Ir3Nb2Mg [P4/mmm] by r2SCAN+SOC => density of states within about 0.2 eV of the Fermi level 0.762 states/eV per atom
Zr2NbSi2 [P4/mbm] by PET-OMAD-S (machine-learned potential) => elastic constant C44 96.51 GPa, Poisson's ratio (Hill average) 0.264, longitudinal speed of sound in a polycrystal 6.193 km/s, transverse speed of sound in a polycrystal 3.505 km/s, elastic Debye temperature 448.7 K
InRhF6 [C2/m], sheet, 2 layers by rVV10 => electron affinity 6.1 eV
Al6Zn2Sr [P4/mmm], Ba-on-Sr substitution, 1 in 4 by PBEsol => substitution energy 0.3 eV
ZnCdSSe(110) surface [Pmn21], 14.0 Å film by PBEsol => electron affinity 4.3 eV
YSc3Zn8 [P3m1], neutral Zn vacancy (site 2 of 4), 36-atom cell by r²SCAN => density of states within about 0.4 eV of the Fermi level 0.727 states/eV per atom
AuBa2 [P-3m1] by r²SCAN => lattice constant a 4.766 Å, lattice constant c 7.698 Å
Hf3SSe2Te3 [R3], freestanding sheet, 2 layers by BEEF-vdW (remark: doubtful) => work function 5.0 eV
IrGe4 [P3121] by r²SCAN => density of states within about 0.4 eV of the Fermi level 0.206 states/eV per atom
Ge5Si2 [Cm], P-on-Si substitution (site 3 of 4), 1 in 12 by HSE06 (remark: doubtful: it includes the strain energy of another functional's geometry) => substitution energy 0.7 eV
RuFe2Sc3Si3 [Amm2] by r²SCAN (remark: doubtful: it relaxed to a cell whose proportions differ from the given one's by over 8%) => net magnetic moment 0.5 μB/atom
Ni3Ba(11-20) surface [R-3m], 8.1 Å film by LDA (remark: doubtful: it includes the strain energy of another functional's geometry) => surface energy 1.8 J/m2
Sc2TeSe(11-20) surface [P-6m2], 5.8 Å film by WC => work function 3.1 eV
Sc2MgSe [R-3m] by PBEsol => elastic constant C13 39.22 GPa, elastic constant C33 79.56 GPa, elastic constant C44 41.16 GPa, Poisson's ratio (Hill average) 0.268, longitudinal speed of sound in a polycrystal 5.181 km/s, transverse speed of sound in a polycrystal 2.917 km/s
RuMn3S6 [R-3], neutral H interstitial, 30-atom cell, from the pure elements by r²SCAN (remark: not the ground state; doubtful) => formation energy 0.2 eV
SrPdNiGa5 [Imm2], (010) surface, 17.8 Å film by r²SCAN => mean distance to the nearest neighbour 2.511 Å, distance between the film's outermost nuclei 16.76 Å, shortest distance between two atoms 2.262 Å
Fe4Pt3Ni [P4/mmm], (110) surface, 9.4 Å film by SOGGA => work function 4.9 eV
Sn2NiF6 [P-3], (10-10) surface, 15.2 Å film by PBEsol => ionization energy 5.5 eV
In2Sc3Te6 [C2/m], Bi-on-In substitution, 1 in 6 by HSE06 => density of states within about 0.4 eV of the Fermi level 0.111 states/eV per atom
Al4N3P [Cmc21], O-on-N substitution (site 1 of 2), 1 in 18 by r²SCAN => net spin moment of the cell 1 μB, largest spin moment on one atom 0.089 μB
α-Ti2O3, Pb-on-Ti substitution, 1 in 16 by r²SCAN (remark: doubtful: the average over energy may be far from the value at the Fermi level itself, and can even change the other way) => density of states within about 0.4 eV of the Fermi level 0.465 states/eV per atom
LiCuHPS4 [P1] by PBEsol => mean electron effective mass 0.66 m_e
ZrCa2O4 [Pbam], P-on-O substitution (5-fold site), 1 in 16 by DD-PBE0 => calculated gap between filled and empty levels 2.321 eV, net spin moment of the cell 1 μB, largest spin moment on one atom 0.523 μB
RbO8 [P-1] by rVV10 => formation energy -0.5 eV/atom
Ga3MnCa3Ge2, (10-10) slab, about 12 Å thick (on the ordered crystal's own axes), with Y for the outermost Ca by r²SCAN => work function 3.1 eV
Cd2OS [Cm], (010) surface, 9.7 Å film by HSE06 => mean distance to the nearest neighbour 2.230 Å, distance between the film's outermost nuclei 8.499 Å, shortest distance between two atoms 2.059 Å
WTiGe2Si2 [F222] by PET-OMAD-S (machine-learned potential) => bulk modulus 163 GPa
OsBr4 [Cmmm], Fe-on-Os substitution, 1 in 6 by r2SCAN+rVV10 => lattice constant a 8.350 Å, lattice constant b 8.872 Å, lattice constant c 3.752 Å, mean distance from the doped site to its 6 nearest neighbours 2.528 Å, change in volume per atom 0.118 %
AlGa8Pd6 [R-3], neutral Ga self-interstitial, 30-atom cell by vdW-DF-cx => density of states within about 0.4 eV of the Fermi level 0.258 states/eV per atom
NiI3 [R-3] by HSE06+D3(BJ) => calculated band gap 0.0 eV
Au4Y2Mg3, (10-10) slab, about 8 Å thick (on the ordered crystal's own axes) by HSE06 => density of states within about 0.2 eV of the Fermi level 0.416 states/eV per atom
LaPtPdIn [R3m], Cd substituting for In, 1 in 8 by PBEsol => density of states within about 0.4 eV of the Fermi level 0.486 states/eV per atom